Calculated properties

PBE gives monoclinic Mg1 S2 [No. 12] a mean atomic volume of 21.3 Å3/atom.